DFT results

crystal & symmetry & system & experimental value & method & remark & result \\
\hline
ferroelectric LiNbO3 & #161 & uniaxial strain ε = +1% along [1-100] & - & DFT (PBE) & - & ⟨ε_⊥⟩ -0.240 % \\
rutile GeO2 & P42/mnm & +1% uniaxial strain along [001] & unstrained GeO2 (rutile, P42/mnm): highest zone-centre phonon 870 cm⁻¹ (B2g Raman) & PET-OMat-S+D3(BJ) (machine-learned potential) & without LO-TO splitting & highest-frequency Γ mode without LO–TO splitting 797 1/cm \\